First-principles data

Calculations on monoclinic Hf2TaNbCr2N6 (space group No. 5) with GGA-PBEsol yield an energy of mixing ΔE_mix (reference states: HfNbCrN3 and HfTaCrN3, both in space group C2/m) of -2.383 meV per atom, a ν_VRH of 0.284, an isotropic aggregate V_P of 6.512 km/s, an isotropic aggregate V_S of 3.575 km/s and a Debye characteristic temperature from elastic data of 546.1 K.